First-principles data

compound & space group & system & functional & remark & result \\
\hline
K$_2$Tl$_3$InBr$_6$ & C2 & (001) biaxial strain, ε = +1% & HSE06 & - & computed direct gap E$_g$,dir 3.292 eV \\
CaAgCuSi2 & I-4m2 & at 4.5 GPa & HISS & - & softest optical mode frequency at q = 0 (negative if unstable) 119.8 cm-1 \\
CoPt2NiSi2 & R3m & +0.75% biaxial strain in the (0001) plane & PBEsol & - & DOS near E$_F$ (about ±0.2 eV) 0.333 states/eV per atom; total energy per atom referenced to zero strain 1.154 meV atom⁻¹; mean in-plane stress σ$_∥$ (positive = tensile) 1.673 GPa \\
ordered ZnSe$_{0.5}$Te$_{0.5}$ & P-4m2 & uniaxial strain ε = +1.5% along [001] & r2SCAN & - & cell length a 4.150 angstrom; c-axis lattice parameter 5.962 angstrom; density ρ 5.456 g/cm³; mean NN distance 2.526 angstrom; minimum distance from Te to its nearest neighbors 2.618 angstrom; maximum first-shell bond length around tellurium 2.618 angstrom \\
Ta$_4$Zr$_3$TiSi$_4$ & C2/m & - & PBEsol & - & volume per atom 16.7 Å³ per atom \\
Pd$_4$Ge & Cmmm & - & PET-OMat-S (machine-learned potential) & - & formation energy from the elements -0.34 eV/atom \\
CsRbNa$_2$S$_2$ & P4mm & - & LDA & - & volume per atom 26.7 Å³ per atom \\
Nb$_{10}$CoRh & C2/m & (100) biaxial strain, ε = -3% & PBEsol & - & DOS near E$_F$ (about ±0.4 eV) 0.871 states/eV per atom; total energy per atom referenced to zero strain 26.56 meV atom⁻¹; mean in-plane stress σ$_∥$ (positive = tensile) -8.498 GPa \\
Ca2ZnWO6 & I4/m & - & PBEsol & - & formation energy from the elements -2.50 eV/atom \\
LiYPdPb & F-43m & - & r2SCAN & - & density ρ 8.655 g/cm³; mean NN distance 2.944 angstrom; cell length a 6.799 angstrom; average of the 8 shortest interatomic distances from the Pb site 2.944 angstrom \\
Ga$_2$AlBN$_4$ & P3m1 & - & PBEsol & - & softest optical mode frequency at q = 0 (negative if unstable) 112.3 cm-1 \\
LiRhF4 & Cmmm & +1.2% uniaxial strain along [010] & PET-MAD-S 1.6 (machine-learned potential) & - & volume per atom 11.2 Å³ per atom \\
GeO & Imm2 & at 1 GPa & r2SCAN+rVV10 & without LO-TO splitting & highest Γ-point phonon frequency 628 cm-1 \\
Mg$_4$IrAgGe$_2$ & P-6m2 & - & MACE-MPA-0 (machine-learned potential) & - & volume per atom 18.5 Å³ per atom \\
RbAgH$_3$ & I4/mmm & - & PET-OMat-S (machine-learned potential) & - & volume per atom 16.4 Å³ per atom \\
Nb2Mo2CN3 & Pm & - & r2SCAN+D3(BJ)-ATM & - & volume per atom 10.5 Å³ per atom \\